Computed values

## an O vacancy with added 2 H near the interface of HfO2/SiO2 on Si0.75Ge0.25(001) strained to Si, 0.1 Å into the amorphous SiO2 from interface 1, the upper (001) face of Si0.75Ge0.25 against SiO2
r2SCAN results
remark: one site in one model; shallow levels aren't counted
q (E_VBM ≤ E_F ≤ E_CBM, Si0.75Ge0.25): 0.00 e